Simulation summary

Q: What does HSE06 on r²SCAN geometries give for an O atom (bonded to 2 In and 1 Ga at 1.84 to 2.26 Å) in InGaZnO4 quenched into the amorphous state at 270 K ps⁻¹ (no defects, quench #8) (remark: such values missed their lab check; a learned potential made the glass)?
A: The ¹⁷O QCC (C_Q) is 4.26 MHz.